[ωB97M-V//ωB97X-D3(BJ)] gas-phase dissociative ionization e⁻ + Ti(OMe)3(SMe) → Ti(OMe)3 + SMe⁺ (rearranged) + 2 e⁻ (remark: not checked against measurements): thermochemical threshold at 0 K = 10.57 eV
[PBE0-D3(BJ)//ωB97X-D3(BJ)] gas-phase dissociative electron attachment e⁻ + Mg(OH)(acac) → Mg(acac)⁻ + OH, acac: acetylacetonato (remark: not checked against measurements): thermochemical threshold at 0 K = 4.14 eV
[CCSD(T)//ωB97X-D3(BJ)] the gas-phase dissociative ionization e⁻ + Hnacnac → CH3NHCCHC(CH3)NCH3 + CH3⁺ + 2 e⁻, parent molecule: N,N'-dimethyl-2,4-pentanediimine (enamine): thermochemical threshold at 0 K = 14.08 eV
[ωB97M-V//ωB97X-D3(BJ)] the gas-phase dissociative ionization e⁻ + BH(iPr)2 → B(iPr)2⁺ + H + 2 e⁻ (remark: not checked against measurements): thermochemical threshold at 0 K = 10.03 eV
[CCSD(T)//ωB97X-D3(BJ)] the gas-phase dissociative ionization e⁻ + GaMe2(tBu) → GaMe2 + tBu⁺ + 2 e⁻ (remark: not checked against measurements): thermochemical threshold at 0 K = 9.66 eV
[ωB97M-V//ωB97X-D3(BJ)] gas-phase dissociative electron attachment e⁻ + Al(OH)(Me-amd)2 → Al(OH)(Me-amd) + Me-amd⁻, Me-amd: N,N'-dimethylacetamidinato (remark: not checked against measurements): thermochemical threshold at 0 K = 3.18 eV
[ωB97M-V//ωB97X-D3(BJ)] gas-phase dissociative electron attachment e⁻ + TeMe(NEt2) → TeMe + NEt2⁻ (remark: not checked against measurements): thermochemical threshold at 0 K = 0.96 eV
[B2GP-PLYP-D3(BJ)//ωB97X-D3(BJ)] gas-phase ion-pair formation e⁻ + TiH(iPr)3 → Ti(iPr)3⁺ (rearranged) + H⁻ + e⁻ (remark: not checked against measurements): thermochemical threshold at 0 K = 7.43 eV